PBE gives Ge4S5Se2Te (space group Cm, no. 8) a calculated band gap of 0.00 eV.
PBE+D3(BJ) predicts that TeCrO6 (space group Pm, no. 6) (on the lattice of WCrO6) has a calculated band gap of 0.51 eV.
PBEsol gives AuCuSn2 (space group P-3m1, no. 164) (+3% uniaxial strain along [1-100]) a mean atomic volume of 20.4 Å³/atom.
SevenNet-l3i5 (machine-learned potential) predicts that CoNiSn8 (space group C222) has a lowest optical phonon frequency at Γ (imaginary shown as negative) of 39.54 1/cm.
SevenNet-0+D3(BJ) (machine-learned potential) gives BiSbSTe2 (space group R3m, no. 160) a mean atomic volume of 29.7 Å³/atom.
MACE-MPA-0 (machine-learned potential) gives ZrTiN2 (space group P4/mmm, no. 123) a mean atomic volume of 11.1 Å³/atom.
r2SCAN gives CuZnO2 (space group P3m1, no. 156) a ΔE_f of -1.03 eV per atom.
rev-vdW-DF2 gives W4STe7 (space group P3m1, no. 156) a density ρ of 9.420 g/cm^3, a mean nearest-neighbour distance of 2.687 Å, a cell length a of 3.486 Å and an avg. NN distance at the W site (6 neighbors) of 2.699 Å.
LDA predicts that Y2Al3BN6 (space group Cm, no. 8) has an orientationally averaged effective hole mass (harmonic average) of 1.363 m_e.
PET-OMAD-S (machine-learned potential) gives Cs3BiSbBr9 (space group P3m1, no. 156) (+2.4% uniaxial strain along [1-100]) a strain-induced change in total energy of 0.838 meV atom⁻¹ and a σ_uniaxial (tensile > 0) of 0.288 GPa.
revPBE gives Al2AsSb (space group P-4m2, no. 115) a Voigt–Reuss–Hill shear modulus of 33.34 GPa, a VRH Young's modulus of 83.12 GPa, an elastic tensor component C11 of 104.9 GPa, an elastic tensor component C12 of 20.18 GPa and an elastic tensor component C13 of 38.98 GPa.
PBEsol predicts that SnSi5C2Ge4 (space group Pm, no. 6) (-1% biaxial strain in the (001) plane) has a maximum distance from Si to its first-shell neighbors of 2.501 Å and an ε_⊥ (normal to the (001) plane) of 0.754 %.
MS2 gives TaRu3 (space group Pm-3m) a mean atomic volume of 14.4 Å³/atom.
In the lab, unstrained SiO2 (amorphous) shows a band gap of 8.9 eV (approximate). PBE0 gives beta-quartz SiO2 (-2.25% uniaxial strain along [0001]) a calculated band gap of 8.15 eV.
PBEsol predicts that Sr2HfTiO6 (space group I4/m, no. 87) has a cell length a of 5.610 Å, a c-axis lattice parameter of 8.067 Å, a density ρ of 6.508 g/cm^3 and a mean nearest-neighbour distance of 2.099 Å.
PBE predicts that Mg14HfSn (space group Amm2, no. 38) has a mean density of states in a window of roughly ±0.4 eV centred on E_F of 0.488 states/eV per atom.
GFN1-xTB (tight binding) gives In2Ga3AlN6 (space group P3m1, no. 156) a bulk elastic modulus of 91 GPa.
PBE gives HfWO5 (space group Pmn21, no. 31) a lowest optical phonon frequency at Γ (imaginary shown as negative) of -30.30 1/cm.
PBEsol gives Pb2SnTiO6 (space group Imm2, no. 44) a ΔE_f of -1.95 eV per atom.
As measured, NiO (Fm-3m) has an ordered moment of 1.77 μB (for Ni). PBEsol gives NiO (space group I-4m2, no. 119) (remark: not the ground state; doubtful: it relaxed to a cell whose proportions differ from the given one's by over 8%) a mean density of states in a window of roughly ±0.4 eV centred on E_F of 1.091 states/eV per atom and a largest single-site spin moment (m_max) of 0.972 Bohr magnetons.
PBE+D3(BJ) predicts that CdSbSnI (space group Pmmn, no. 59) (at 1.5 GPa) has a mean density of states in a window of roughly ±0.2 eV centred on E_F of 0.368 states/eV per atom.
rev-vdW-DF2 gives ZrSSe (space group P3m1) a bulk elastic modulus of 35 GPa.
PET-OMat-S (machine-learned potential) predicts that tetragonal double perovskite Sr2CdWO6 has a mean atomic volume of 14.2 Å³/atom.
LDA predicts that GeSn3S5Se3 (space group Pm, no. 6) (-0.8% biaxial strain in the (001) plane) has an orientationally averaged effective hole mass (harmonic average) of 0.623 m_e.